Er2AsCl2 (space group P-3m1), orbitals: As Cl Er | r²SCAN+rVV10 | share of As p in the states at a free layer's Fermi level 4 % | share of Cl s in the states at a free layer's Fermi level 0.00 % | share of Cl p in the states at a free layer's Fermi level 7 % | share of Er s in the states at a free layer's Fermi level 0.00 % | share of Er d in the states at a free layer's Fermi level 85 %